DFT results

r2SCAN molecular dynamics predicts that the gallium recoil atom in GaP in F-43m (primary knock-on atom with 4 bonds to P, initial kinetic energy 11.9 eV, directed along [0.34 0.92 -1], 49° from head-on with a bonded neighbor, aimed 1.0 Å wide of the Ga atom 3.7 Å ahead, one 144-atom simulation at 0 K) has a PKA displacement at t = 59.97 fs of 2.57 Å, a PKA displacement at t = 89.34 fs of 3.11 Å, a PKA displacement at t = 131.08 fs of 3.53 Å, a PKA displacement at t = 193.69 fs of 3.77 Å, a PKA displacement at t = 292.82 fs of 3.81 Å and a PKA displacement at t = 433.7 fs of 4.58 Å. r2SCAN molecular dynamics gives a recoiling Sb atom in AlSb in F-43m (bonded to 4 Al, 144-atom cell at 0 K, kicked about 3° off [111], 68° from pointing at a bonded neighbour, on a line that passes 2.3 Å from the Al atom 4.6 Å ahead, one trajectory after a recoil of 13.1 eV) a PKA displacement at t = 79.61 fs of 2.90 Å, a PKA displacement at t = 113.7 fs of 3.50 Å, a PKA displacement at t = 172.14 fs of 4.11 Å, a PKA displacement at t = 254.92 fs of 4.45 Å, a PKA displacement at t = 386.4 fs of 4.97 Å and a PKA displacement at t = 576.32 fs of 4.85 Å. r2SCAN molecular dynamics gives the nitrogen recoil atom in Si<sub>2</sub>N<sub>2</sub>O (sinoite lattice with c < b < a, 3-fold Si-coordinated site, cell size 200 atoms, temperature 0 K, [0.24 -0.08 -1] knock-on, 35° off the vector to a bonded neighbour, Si atom 1.4 Å ahead with a lateral offset of 1.0 Å, one simulation with 20.6 eV transferred to the struck atom) a PKA displacement at t = 2.67 fs of 0.44 Å, a PKA displacement at t = 4.02 fs of 0.63 Å, a PKA displacement at t = 5.46 fs of 0.80 Å, a PKA displacement at t = 7.99 fs of 1.05 Å, a PKA displacement at t = 11.83 fs of 1.40 Å and a PKA displacement at t = 17.1 fs of 1.78 Å. r2SCAN molecular dynamics gives a recoiling Te atom in Sb2Te3 (tetradymite structure, bonded to 3 Sb, 140-atom cell at 0 K, at r2SCAN+rVV10's lattice, kicked about 3° off [11-20], 42° from pointing at a bonded neighbour, on a line that passes 0.2 Å from the Te atom 4.3 Å ahead, one trajectory after a recoil of 8.29 eV) a PKA displacement at t = 8.04 fs of 0.28 Å, a PKA displacement at t = 11.25 fs of 0.40 Å, a PKA displacement at t = 17.78 fs of 0.62 Å, a PKA displacement at t = 24.56 fs of 0.84 Å, a PKA displacement at t = 35.59 fs of 1.17 Å and a PKA displacement at t = 52.42 fs of 1.60 Å. r2SCAN molecular dynamics predicts that a recoiling O atom in HfO2 (monoclinic baddeleyite structure, axes a < b < c, β = 99°, bonded to 4 Hf, 192-atom cell at 0 K, kicked along [1 0.58 -0.25], 31° from pointing at a bonded neighbour, on a line that passes 1.0 Å from the O atom 2.8 Å ahead, one trajectory after a recoil of 35.7 eV) has a PKA displacement at t = 2.71 fs of 0.56 Å, a PKA displacement at t = 3.8 fs of 0.77 Å, a PKA displacement at t = 5.49 fs of 1.08 Å, a PKA displacement at t = 8.7 fs of 1.53 Å, a PKA displacement at t = 12.39 fs of 1.96 Å and a PKA displacement at t = 18.52 fs of 2.60 Å.